When Sb for Si in plane 5 (site 1, with 4 Si as neighbours) at a contact of amorphous Ti0.50Si0.50 on Si, sample 14 is calculated with r²SCAN (our DFT code, unrelaxed, k points: 2, spin orbit: False), the dopant segregation energy referenced to the bulk is 0.04 eV and the change in electron Schottky barrier height is -0.787 eV. We ran r2SCAN on a Σ3(111) grain boundary in Ir with P for its roomy atom, in a 3-fold cell and found that its GB segregation energy E_seg per defect is -0.3 eV, its grain boundary energy per unit area is -0.0700 J/m^2 and its excess volume per unit grain boundary area is 0.715 Å. We ran HSE06 (our DFT code, on a learned potential's structure, coarse mesh) on the Ru (10-11) GB with interstitial C (site 3, 2× supercell) and found that its GB segregation energy E_seg per defect is -0.31 eV and its grain boundary energy per unit area is 0.45 J/m^2. We ran r²SCAN (our DFT code, free layers: 2, k points: 12, layers: 4) on O2 on Ru(0001) at +2% strain, with oxygen at 1/4 ML and found that its O2 dissociation activation energy Ea is 0.00 eV, its dissociative adsorption energy of O2 is -4.60 eV and its WF before O2 adsorption is 5.14 eV. We ran r²SCAN (VASP, unrelaxed, k points: 4) on substitutional Se on Si site 2 (1 Ge and 3 Si neighbors) in layer 5 of the a-Ti0.50(Si,Ge)0.50/Si0.5Ge0.5 interface (sample 13) and found that its dopant segregation energy referenced to the bulk is -0.65 eV and its change in electron Schottky barrier height is -0.710 eV. When Be hopping along O-Ge(for Si⁴⁺)-O in amorphous SiO2, model E (around 141: Si-O-Si 164° and 120°) is calculated with r²SCAN (VASP, relaxed, arrangements: 8, force limit: 0.015), the ΔEf referenced to the same atom in the Si crystal is -0.86 eV. We ran RPA (VASP, free layers: 2, layers: 4) on chemisorbed O on 1 ML of Al on Ag-covered Au(111) and found that its adsorption energy E_ads of O at 1/4 monolayer is -4.12 eV. We ran r²SCAN (our DFT code, on a learned potential's structure, cutoff ev: 600, mesh ang: 28, transmission mesh ang: 130) on a Σ11(332) grain boundary in Mo with C in hole 3 and C for its roomy atom and O for its tight atom and found that its specific grain boundary resistance is 1.657 fΩ m². When a (10-11) grain boundary in Ru with O for its roomy atom, in a 2-fold cell is calculated with r²SCAN (CP2K, on a learned potential's structure, mesh ang: 28, transmission mesh ang: 130), the specific grain boundary resistance is 0.627 fΩ m². When Ga hopping along Si⁰-Si³⁺-O at a rough Si(001)/SiO2 interface (entry 2: Si-Si 2.27 Å, Si-O-Si 124°) with charge +1 is calculated with HSE06 (VASP, on relaxed structures, arrangements: 3, test path: True), the migration barrier Em is 4.09 eV. We ran r2SCAN on Sb in a void of the film (site 2, with 4 Zr and 5 Si as neighbours) at a contact of amorphous Zr0.50Si0.50 on Si, sample 2 and found that its volume change on adding the dopant is 19.5 Å3, its energy left over after taking out the dopant atom is -0.00082 eV and its absolute residual volume change after dopant removal is 0.41 Å3. When In for Ge in the film (site 6, with 3 Ti, 1 Ge and 2 Si as neighbours) at a contact of amorphous Ti0.33(Si,Ge)0.67 on Si0.5Ge0.5, sample 3 is calculated with r2SCAN, the volume change on adding the dopant is -0.210 Å3, the energy left over after taking out the dopant atom is 0.00018 eV and the absolute residual volume change after dopant removal is 0.10 Å3. We ran HSE06 + SOC on C in a void of the film (site 1, with 3 Ti and 1 Ge as neighbours) at a contact of amorphous Ti0.50Ge0.50 on Ge, sample 2 and found that its dopant segregation energy referenced to the bulk is -0.8 eV and its change in electron Schottky barrier height is 0.04 eV. When the antimony dopant replacing silicon at site 4 of atomic plane 2 (coordinated by 4 Si) at the interface between silicon and amorphous Mo0.33Si0.67, sample 2 is calculated with r²SCAN (our DFT code, unrelaxed, k points: 2, spin orbit: False), the dopant segregation energy referenced to the bulk is -0.72 eV and the change in electron Schottky barrier height is -0.455 eV. When O2 on Mo(110), with oxygen at 1/4 ML is calculated with r²SCAN (our DFT code), the O2 dissociation activation energy Ea is 0.00 eV, the dissociative adsorption energy of O2 is -7.78 eV and the WF before O2 adsorption is 4.80 eV. We ran HSE06 (VASP, on relaxed structures, cutoff ev: 650, fock grid: Normal, spin orbit: False) on the As hop at a rough Si(001)–SiO2 boundary (path Si²⁺-O-Si⁴⁺, across 15, θ(Si-O-Si) = 142°) and found that its ΔEf referenced to the same atom in the Si crystal is 1.68 eV.